Calculated properties

Magnesium in an interstitial position in zincblende aluminum phosphide (q = +2) was studied in HSE06 (partly with r²SCAN force constants) + T-matrix (remark: not checked against measurements; the defect's scattering is probably a little low; a charged defect's resonance can depend on the cell's size), where its lowest resonant phonon-scattering frequency (sharp or broad, from the scattering phase shifts) equals 6.4 THz.
Nitrogen replacing oxygen in rutile tin dioxide [P42/mnm, tetragonal] (q = -1) was studied in HSE06 (partly with r²SCAN force constants) + T-matrix (remark: not checked against measurements; the defect's scattering is probably a little low; a charged defect's resonance can depend on the cell's size), where its lowest resonant phonon-scattering frequency (sharp or broad, from the scattering phase shifts) equals 7.0 THz.
P on O's site in monoclinic HfO2 [P21/c] (threefold O site, charge +1, P relaxed off the site, like an interstitial beside a vacancy) was studied in HSE06 (partly with r²SCAN force constants) + T-matrix (remark: not checked against measurements; the defect's scattering is probably a little low; a charged defect's resonance can depend on the cell's size; the host's anharmonic force constants fit less well than usual), where its lowest resonant phonon-scattering frequency (sharp or broad, from the scattering phase shifts) equals 5.8 THz.
Within PBEsol (partly with r²SCAN force constants) + T-matrix, erbium replacing gallium in wurtzite gallium nitride (charge state q = 0) (remark: not checked against measurements; from a small supercell, whose images affect the defect strongly) is found to have a lowest resonant phonon-scattering frequency (sharp or broad, from the scattering phase shifts) of 2.5 THz.